r2SCAN+rVV10 predicts that orthorhombic BaWC$_2$ (Pbca) has a density of 7.62 g/cm³, an energy above competing phases of 227 meV/atom and a cohesive energy of 6.45 eV/atom.

r2SCAN+rVV10 gives monoclinic HfMoO$_5$ (P2$_1$/c) (without spin polarization) a density of 6.89 g/cm³, a cohesive energy of 6.63 eV/atom and a states at Fermi level of 0.064 per eV per atom.

r2SCAN gives orthorhombic Sr$_3$AlWN$_5$ (Cmcm) a density of 4.84 g/cm³, an energy above competing phases of 321 meV/atom and a cohesive energy of 5.04 eV/atom.

r2SCAN gives Zn3GeO5 (P21/c) a density of 4.94 g/cm³, an energy above competing phases of 71 meV/atom and a cohesive energy of 4.16 eV/atom.